According to r2SCAN on r2SCAN+rVV10 geometries, an N atom (in C6H17HfN2O; bonded to 2 C and Hf) of the adsorbed product of the step O-Hf(NEtMe)3* + H2O → O-Hf(NEtMe)2(OH)* + HNEtMe (earlier: Hf(NEtMe)4 binds at O-H and loses NEtMe as HNEtMe) on hydroxylated monoclinic ZrO2(-111), with 4.5 bridging OH per nm² (coverage 0.75 per nm²) (remark: the product may have lower forms) has a ground-state QTAIM charge of N of -1.33 e, a Bader charge on core-ionised N, counting the hole's positive charge of -1.21 e and an extra electrons in the adsorbate's Bader volumes with the core hole relative to the ground state (overestimate of charge transfer) of 0.20.
According to r2SCAN, an N atom (bonded to 1 Al at 1.86 Å and 3 Ta at 2.11 to 2.34 Å; bonded to the added Al; in the electrode's outer plane) at Al on Ta's site (0.3 Å outside the electrode's outer plane) in a stack of metal-insulator-metal stack (monoclinic HfO$_2$(001), TaN(001) electrodes) (remark: one small model of the interface; the stack has a lower, rebuilt form; includes a wider rearrangement of the stack) has a ground-state QTAIM charge of N of -1.92 e.
At the r2SCAN level, the aluminum-nitrogen pair (Al$_{La}$–N$_{O}$) in hexagonal lanthana (charge -1, on the O site with 4 La at 2.37 to 2.45 Å, atom: N with 1 Al at 1.86 Å and 3 La at 2.42 to 2.51 Å, part of the defect) shows a N Bader charge q (ground state) of -1.94 e.
According to r2SCAN on r2SCAN+rVV10 geometries, an N atom (in C2H10N3Si; bonded to 2 C and Si) of the adsorbed product of the step N-SiH(NMe2)2* + N2H4 → N-SiH(NMe2)(NHNH2)* + HNMe2 (earlier: SiH(NMe2)3 binds at N-H and loses NMe2 as HNMe2) on β-Si$_3$N$_4$(0001) surface with 6.0 NH$_2$ and 6.0 NH groups per nm² (adsorbed at a surface density of 0.67 × 10¹⁴ per cm²) (remark: the product may have lower forms) has a ground-state QTAIM charge of N of -1.54 e, a Bader charge on core-ionised N, counting the hole's positive charge of -1.32 e and an extra electrons in the adsorbate's Bader volumes with the core hole relative to the ground state (overestimate of charge transfer) of 0.11.
According to r2SCAN, the nitrogen-silicon pair (N$_{B}$–Si$_{B}$) in h-boron nitride (space group P6$_3$/mmc, No. 194) (expt. lattice, Q = +1) has an atoms-in-molecules (AIM) charge of one nitrogen atom 2.7 Å from the defect's center of -2.25 e, an atoms-in-molecules (AIM) charge of one nitrogen atom 2.8 Å from the defect's center of -2.29 e, an atoms-in-molecules (AIM) charge of one boron atom 3.0 Å from the defect's center of 2.21 e, a q$_{Bader}$(B) averaged over 2 atoms 3.3 Å from the defect center of 2.21 e, a q$_{Bader}$(B) averaged over 2 atoms 3.4 Å from the defect center of 2.23 e and an atoms-in-molecules (AIM) charge of one boron atom 3.5 Å from the defect's center of 2.21 e.
At the r2SCAN on r2SCAN+rVV10 geometries level, an N atom (bonded to 2 C and Ta, and to Al of the surface) of intact adsorbed Ta(NMe2)5 on amorphous Al$_2$O$_3$ with 7.2 OH groups/nm² (adsorbed at a surface density of 0.45 × 10¹⁴ per cm²) (remark: one small patch, and a learned potential made the glass; the surface is metastable, as it has a lower form; partly dissociated, with a bond stretched by over 18%; at best metastable, as a reacted form is lower; a bond of the surface opens) shows a ground-state QTAIM charge of N of -1.39 e, a Bader charge on core-ionised N, counting the hole's positive charge of -1.26 e and an extra electrons in the adsorbate's Bader volumes with the core hole relative to the ground state (overestimate of charge transfer) of 0.12.
At the r2SCAN on r2SCAN+rVV10 geometries level, a surface N atom (bonded to H and 2 Hf, and to Cl of the adsorbate; level with the adsorbate-free surface's top heavy atom) beside reacted Cl2 (split into Cl (on Hf) and Cl (on N)) on aminated (001) surface of monoclinic HfO$_2$ with 3.8 bridging NH$_2$ and 3.8 bridging OH groups per nm² (adsorbed at a surface density of 0.95 × 10¹⁴ per cm²) (remark: the surface is metastable, as it has a lower form; other products may be lower) shows a ground-state QTAIM charge of N of -1.04 e and a Bader charge on core-ionised N, counting the hole's positive charge of -1.00 e.
At the r2SCAN on r2SCAN+rVV10 geometries level, an N atom (in C4H13N2OSn; bonded to 2 C and Sn; accepting an H bond from O) of the adsorbed product of the step O-Sn(NMe2)3* + H2O → O-Sn(NMe2)2(OH)* + HNMe2 (earlier: Sn(NMe2)4 binds at O-H and loses NMe2 as HNMe2) on hydroxylated bixbyite In2O3(111), with 3.4 bridging OH per nm² (coverage 0.56 per nm²) (remark: the product may have lower forms) shows a ground-state QTAIM charge of N of -1.24 e, a Bader charge on core-ionised N, counting the hole's positive charge of -1.19 e and an extra electrons in the adsorbate's Bader volumes with the core hole relative to the ground state (overestimate of charge transfer) of 0.26.
At the r2SCAN on r2SCAN+rVV10 geometries level, an N atom (in C4H12NSi; bonded to 2 C and Si, and to Ga of the surface) of reacted SiMe2(NMe2)2 (split into C4H12NSi (on Ga and O) and C2H6N (on Ga)) on clean β-Ga$_2$O$_3$(010) surface (adsorbed at a surface density of 0.73 × 10¹⁴ per cm²) (remark: the surface is metastable, as it has a lower form; other products may be lower) shows a ground-state QTAIM charge of N of -1.46 e, a Bader charge on core-ionised N, counting the hole's positive charge of -1.30 e and an extra electrons in the adsorbate's Bader volumes with the core hole relative to the ground state (overestimate of charge transfer) of 0.22.
At the r2SCAN on r2SCAN+rVV10 geometries level, an N atom (in N2; bonded to N, and to Pt of the surface) of reacted N2O (split into N2 (on Pt) and O (on Pt)) on adsorbate-free Pt (111) facet (adsorbed at a surface density of 0.94 × 10¹⁴ per cm²) (remark: other products may be lower) shows a ground-state QTAIM charge of N of -0.46 e, a Bader charge on core-ionised N, counting the hole's positive charge of -0.72 e and an extra electrons in the adsorbate's Bader volumes with the core hole relative to the ground state (overestimate of charge transfer) of 0.91.
According to r2SCAN on r2SCAN+rVV10 geometries, an N atom (bonded to N, and to N of the surface) of intact adsorbed N2O on pristine GaN (10-10) facet (adsorbed at a surface density of 1.01 × 10¹⁴ per cm²) has a ground-state QTAIM charge of N of -0.16 e, a Bader charge on core-ionised N, counting the hole's positive charge of -0.42 e and an extra electrons in the adsorbate's Bader volumes with the core hole relative to the ground state (overestimate of charge transfer) of 0.57.
At the r2SCAN on r2SCAN+rVV10 geometries level, an N atom (in C6H14N; bonded to 2 C, and to 2 W of the surface) of the adsorbed product of the step SiH3(NiPr2) → SiH3* + NiPr2* on O-covered W(110) (0.50 ML, threefold sites, 2×1) (adsorbed at a surface density of 0.88 × 10¹⁴ per cm²) (remark: the product may have lower forms) shows a ground-state QTAIM charge of N of -1.16 e, a Bader charge on core-ionised N, counting the hole's positive charge of -1.15 e and an extra electrons in the adsorbate's Bader volumes with the core hole relative to the ground state (overestimate of charge transfer) of 0.63.
According to r2SCAN on r2SCAN+rVV10 geometries, an N atom (bonded to 2 C and Zr; one of 2 alike) of intact adsorbed ZrCp(NMe2)3 on dimerized Si(100) (2×1) with a monolayer of F, one on each dimer atom (adsorbed at a surface density of 0.85 × 10¹⁴ per cm²) (remark: at best metastable, as a reacted form is lower) has a ground-state QTAIM charge of N of -1.28 e, a Bader charge on core-ionised N, counting the hole's positive charge of -1.20 e, an extra electrons in the adsorbate's Bader volumes with the core hole relative to the ground state (overestimate of charge transfer) of 0.12 and a CLS_max − CLS_min for N 1s over like atoms (initial state) of 0.29 eV.
At the r2SCAN level, N trapped at a vacancy in Ag (space group Fm-3m) (N next to 5 Ag) shows a net Bader charge of nitrogen of -0.94 e and a QTAIM atomic basin volume of N of 12.2 Å³.
At the r2SCAN on r2SCAN+rVV10 geometries level, an N atom (in C8H17CoN2; bonded to 2 C and Co; accepting an H bond from O; one of 2 alike) of the adsorbed product of the step O-H* + Co(iPr-amd)2 → O-Co(iPr-amd)* + HiPr-amd (iPr-amd = N,N'-diisopropylacetamidinato) on α-cristobalite SiO2(101) with 4.9 single silanols per nm² (coverage 0.61 per nm²) (remark: the product may have lower forms) shows a ground-state QTAIM charge of N of -1.31 e, a Bader charge on core-ionised N, counting the hole's positive charge of -1.22 e, an extra electrons in the adsorbate's Bader volumes with the core hole relative to the ground state (overestimate of charge transfer) of 0.18 and a CLS_max − CLS_min for N 1s over like atoms (initial state) of 0.08 eV.
At the r2SCAN on r2SCAN+rVV10 geometries level, an N atom (bonded to 2 C and Si) of intact adsorbed SiMe(NMe2)3 on adsorbate-free Cu (111) facet (adsorbed at a surface density of 1.14 × 10¹⁴ per cm²) (remark: the hole is probably overscreened in this small cell; a charge-transfer final state, so the main line may lie higher) shows a Bader charge on core-ionised N, counting the hole's positive charge of -1.32 e and an extra electrons in the adsorbate's Bader volumes with the core hole relative to the ground state (overestimate of charge transfer) of 0.59.
According to r2SCAN on r2SCAN+rVV10 geometries, an N atom (bonded to 2 H and N) of intact adsorbed N2H4 on bare In0.5Ga0.5As(110) (coverage 0.69 per nm²) (remark: the alloy is an ordered stand-in) has a ground-state QTAIM charge of N of -0.79 e, a Bader charge on core-ionised N, counting the hole's positive charge of -0.89 e and an extra electrons in the adsorbate's Bader volumes with the core hole relative to the ground state (overestimate of charge transfer) of 0.31.
According to r2SCAN on r2SCAN+rVV10 geometries, an N atom (in C9H17HfN2; bonded to 2 C and Hf, and to Al of the surface; one of 2 alike) of reacted HfCp(NMe2)3 (split into C9H17HfN2 (on Al and N) and C2H6N (on Al)) on pristine AlN (10-10) facet (adsorbed at a surface density of 0.59 × 10¹⁴ per cm²) (remark: other products may be lower) has a ground-state QTAIM charge of N of -1.44 e, a Bader charge on core-ionised N, counting the hole's positive charge of -1.28 e, an extra electrons in the adsorbate's Bader volumes with the core hole relative to the ground state (overestimate of charge transfer) of 0.22 and a CLS_max − CLS_min for N 1s over like atoms (initial state) of 0.05 eV.
At the r2SCAN level, interstitial nitrogen (N$_{i}$) in vanadium aluminum carbide (space group P6$_3$/mmc, No. 194) (most favorable position, N surrounded by 3 Al and 2 V atoms) shows a net Bader charge of nitrogen of -2.29 e and a QTAIM atomic basin volume of N of 13.1 Å³.
According to r2SCAN on r2SCAN+rVV10 geometries, an N atom (in C4H12NSi; bonded to 2 C and Si) of the adsorbed product of the step O-H* + SiH2(NEt2)2 → O-SiH2(NEt2)* + HNEt2 on hydroxylated wurtzite ZnO(10-10) slab with surface densities of 3.0 terminal OH, 3.0 bridging OH and 3.0 H$_2$O per nm² (adsorbed at a surface density of 0.75 × 10¹⁴ per cm²) (remark: the product may have lower forms) has a ground-state QTAIM charge of N of -1.57 e, a Bader charge on core-ionised N, counting the hole's positive charge of -1.34 e and an extra electrons in the adsorbate's Bader volumes with the core hole relative to the ground state (overestimate of charge transfer) of 0.12.
According to r2SCAN on r2SCAN+rVV10 geometries, an N atom (in C16H40N4Ta, which has no bond to the surface; bonded to C and Ta) of reacted Ta(NtBu)(NEt2)3 (turned into C16H40N4Ta (with H from the slab, with no bond to the surface)) on H/Ru(0001) (1 ML, fcc hollow) (adsorbed at a surface density of 0.63 × 10¹⁴ per cm²) (remark: other products may be lower; the hole is probably overscreened in this small cell; a charge-transfer final state, so the main line may lie higher) has a Bader charge on core-ionised N, counting the hole's positive charge of -1.16 e and an extra electrons in the adsorbate's Bader volumes with the core hole relative to the ground state (overestimate of charge transfer) of 0.56.
At the r2SCAN level, an added nitrogen atom in amorphous W$_2$C (single-cell result, most stable binding site, local environment W 1.99, 2.00, 2.01, 2.15, 2.22 Å) (remark: a most stable site has a host atom moved to another place, and a lower one may have been missed; a learned potential made the glass) shows a Bader effective charge of N of -1.50 e, a partial atomic volume Ω_N (rough estimate) of 8.0 Å³ and a largest shift in a host atom's position (one carbon atom) of 2.17 Å.
At the r2SCAN level, an added nitrogen atom in amorphous Ti$_{35}$Al$_{15}$N$_{50}$ (in one cell, at the highest saddle of the easiest endless path, with nearby atoms Al 1.87, Ti 1.87, Ti 2.30, Ti 2.36 Å away) (remark: a learned potential made the glass) shows a Bader effective charge of N of -1.74 e, a partial atomic volume Ω_N (rough estimate) of 6.3 Å³, a ΔM$_{cell}$ on adding N of -0.20 Bohr magnetons and a largest shift in a host atom's position (one nitrogen atom) of 1.84 Å.
At the r2SCAN on r2SCAN+rVV10 geometries level, a surface N atom (bonded to 5 Ti, and to Zr of the adsorbate; 0.1 Å above the adsorbate-free surface's top heavy atom) beside the adsorbed product of the step ZrCl4 → ZrCl3* + Cl* on bare TiN(100) (coverage 0.86 per nm²) (remark: the product may have lower forms) shows a ground-state QTAIM charge of N of -1.89 e and a Bader charge on core-ionised N, counting the hole's positive charge of -1.56 e.